DFT results

bare Si(001)-2×1, band of the scissor of SiH2 bonded to Cl and Si (one mode per cell) at the reacting site after the step SiH3Cl(g) → SiH2Cl* + H* (at the two atoms of one dimer (bare Si and bare Si)), 2.4 nm² per periodic cell
functional: DFT (PBEsol)
remark: not checked against measurements; the product may have lower forms
infrared intensity (per cell, field normal to the surface): 24 km/mol

α-cristobalite SiO2(101) with 4.9 single silanols per nm², band of the Hf-N stretch of N bonded to two C and Hf (mixed with the rock of CH3 bonded to N; one mode per cell) at the reacting site after the step O-H* + HfCp(NMe2)3 → O-Hf(C5H5)(NMe2)2* + HNMe2, 1.6 nm² cell
functional: DFT (PBEsol)
remark: not checked against measurements; the product may have lower forms
infrared intensity (per cell, field normal to the surface): 0.6 km/mol

β-phase Si₃N₄ (0001) surface with areal densities of 6.0 NH₂/nm² and 6.0 NH/nm², band of the antisymmetric Si-N stretch of NH bonded to two Si (one mode per cell) at the reacting site before the step N-H* + MoCl5 → N-MoCl4* + HCl, 1.5 nm² per periodic cell
functional: DFT (PBEsol)
remark: not checked against measurements; less sure, as it couples to atoms that were held
infrared intensity (per cell, field normal to the surface): 2.7 km/mol